Calculated properties

V_O–S complex near the a-SiO2/a-InGaZnO4 interface, 6.4 Å from interface 1 on the amorphous InGaZnO4 side
functional: HISS
remark: one site in one model; one charge is only metastable; the glass itself may hold the carrier; includes a wider rearrangement of the stack; an unsure charge correction; the same calculation in HSE06 missed its lab check
Fermi level above the amorphous InGaZnO4 VBM at which charge states +4 and +3 have equal formation energy: 3.89 eV

W_Ga near the a-Al2O3/a-InGaZnO4 interface, a-InGaZnO4 side, 0.6 Å from interface 2, site with 5 O nearest neighbors
functional: HISS
remark: one site in one model; one charge is only metastable; the glass itself may hold the carrier; not converged with the cell's size; an unsure charge correction
Fermi level above the amorphous InGaZnO4 VBM at which charge states +2 and 0 have equal formation energy: 3.86 eV